DFT results

GaZnAgSe3 (space group Cm, monoclinic) was studied in r2SCAN+rVV10, harmonic, where its lowest Γ-point optical phonon frequency (r2SCAN, negative if imaginary) equals 32 cm^-1, its frequency of the top phonon branch at Γ at the r2SCAN level, ignoring LO-TO splitting equals 271 cm^-1, its lowest cell-doubling phonon frequency (r2SCAN, negative if imaginary) equals 24 cm^-1, its max. imag. phonon freq. (r2SCAN, listed as negative, 0 if none) equals 0 cm^-1, its r²SCAN maximum phonon frequency ω_max equals 289 cm^-1 and its mode-averaged phonon frequency ω_avg from the r2SCAN meta-GGA equals 145 cm^-1.

SnGa2O4F2 (space group Pnma, orthorhombic) was studied in DFT-HSE06, where its E_form equals -2.06 eV atom⁻¹.

Within r2SCAN's bands fitted to HSE06's (with spin-orbit coupling), chalcopyrite ZnGeAs2 (space group I-42d) is found to have an energy gap Eg of the band structure used, at the HSE06+SOC level of 0.96 eV.

AuTc5Zr6 (space group P-3m1, trigonal) was studied in phonons alone in PBEsol, at 300 K, where its electron MFP at 300 K equals 9.3 nm.

Within r2SCAN+rVV10, YSb3Te6 (space group P21/m) is found to have a compression modulus of 29 GPa.

Within DFT-r2SCAN, ReMo2V (space group Immm, orthorhombic) is found to have a ratio of the second-largest to the largest principal plasma energy of 0.98, a flat-surface absorptance averaged over the solar spectrum of 36 %, a daylight transmittance at a film thickness of 200 nm of 0.00 %, a −ε′/ε″ (555 nm) of 0.00, a reflectivity R(λ = 555 nm) of 55 % and a reflectivity difference ΔR between polarisations at λ = 555 nm of 2 points.

BiPb3Cs (space group I4mm, tetragonal) was studied in Meep, on r2SCAN+rVV10, where its wire-grid extinction ratio (ER) at λ = 193 nm equals 2.2 dB and its optical transmission through the wire-grid polarizer (WGP) at 193 nm equals 22 %.

Nb3NaO8 (space group Pmmn, orthorhombic) was studied in DFT-r2SCAN, where its shear modulus μ equals 25 GPa and its modulus of elasticity equals 67 GPa.

Within DFT-r2SCAN, a (10-1)-oriented surface of larnite (Ca2SiO4) is found to have a specific surface energy of 0.89 J/m2.

AlHg2AgS4 (space group I-42m, tetragonal) was studied in r2SCAN+rVV10, where its compression modulus equals 66 GPa.

BaIn2Te2S2 (space group Cccm) was studied in strained cells' levels (r2SCAN, without spin-orbit coupling), where its CBM deformation potential E_def equals 1.5 eV.

Within r2SCAN+rVV10, CaGa2Te4 (space group I422) is found to have a net magnetic moment μ of 0.00 μB/atom.

NiSrGe (space group Pnma, orthorhombic) was studied in DFT-r2SCAN, where its E_form equals -0.55 eV atom⁻¹.

Within r2SCAN, from the elastic constants, SnRhS (space group P2_1/c, monoclinic) is found to have a longitudinal sound velocity vl (polycrystalline average) of 5.46 km s⁻¹, a polycrystalline shear wave velocity vs of 3.13 km s⁻¹ and a Debye characteristic temperature from elastic data of 387 K.

Y3Si6N11 (space group P4bm) was studied in QSGW with the vertex, where its bandgap Eg (QSGW + vertex) equals 5.50 eV and its Eg^dir (QSGW + vertex) equals 5.62 eV.

Within r2SCAN+rVV10, InSCl (space group P2_1/c, monoclinic) is found to have a lattice thermal conductivity κa at 300 K from r2SCAN BTE calculations of 0.70 W/(m K), a κph(300 K) parallel to b from the Peierls–Boltzmann equation at the r²SCAN level of 1.71 W/(m K), a lattice contribution to the c-axis thermal conductivity at 300 K from Boltzmann transport theory at the r2SCAN level of 1.09 W/(m K), a phonon MFP at 50% of cumulative κL at 300 K from the Boltzmann transport equation with r2SCAN of 12.5 nm, an average LTC at 300 K excluding isotope scattering, from r2SCAN Boltzmann transport calculations of 1.15 W/(m K) and a 4ph scattering rate Γ_4ph normalised by the total rate for heat-carrying modes at 300 K (BTE with r2SCAN force constants) of 30.0 %.

RbPtAg (space group Aem2) was studied in r2SCAN+rVV10, where its calculated VBM–CBM gap equals 0.00 eV.

Within r2SCAN+U, CoMgO2 (space group P4/mmm, tetragonal) is found to have a density ρ of 5.05 g cm⁻³ and a decomposition energy (negative if stable) of -3 meV atom⁻¹.

ordered Mg0.5Cd0.5SnP2 (space group I-4, tetragonal) was studied in DFT-r2SCAN, where its calculated direct gap Eg^dir equals 1.32 eV.

LiVF3 (space group R3c) was studied in r2SCAN+U, where its maximum local magnetic moment equals 2.28 μ_B, its μ0M equals 0.64 T and its FM stabilisation energy against the most favourable competing order equals 1 meV per magnetic atom.

Within Meep, on r2SCAN+U with the gap of HSE06, CrBiO3 (space group Pnma, orthorhombic) is found to have a wire-grid extinction ratio (ER) at λ = 193 nm of 31.9 dB and an optical transmission through the wire-grid polarizer (WGP) at 193 nm of 23 %.

Within DFT-r2SCAN, Sn2OF5 (space group C2/m, monoclinic) is found to have a net magnetic moment μ of 0.00 μB/atom.

the BaSiTeO6(11-22) surface (space group P312, trigonal) was studied in DFT-r2SCAN, where its specific surface energy equals 0.89 J/m2.

Mn3Si (space group I4/mmm, tetragonal) was studied in Meep, on r2SCAN, where its wire-grid extinction ratio (ER) at λ = 365 nm equals 36.1 dB and its optical transmission through the wire-grid polarizer (WGP) at 365 nm equals 65 %.